Calculated properties

Task: estimate the DFT (PBEsol) result for Pb₄MnS₂Te₃ [C2/m] ((001) in-plane biaxial strain of +3%).
Answer: max. atomic spin moment ms 4.221 Bohr magnetons, energy relative to the unstrained structure 12.30 meV per atom and avg. in-plane stress (+ = tension) 2.270 GPa

Q: What does DFT (PBE) give for Cd₇Sb [P4/mmm] (remark: without LO-TO splitting)?
A: The maximum zone-center phonon frequency (no LO-TO splitting) is 108 1/cm.

Task: estimate the DFT (PBE) result for InGaO₃ [R3c].
Answer: lattice parameter a 5.330 angstrom, unit cell dimension c 14.04 angstrom, density 6.705 g/cm^3 and mean nearest-neighbour distance 2.001 angstrom

Task: estimate the DFT (PBE) result for Nb₂S₅ [C2/m].
Answer: calculated E_gap 0.0 eV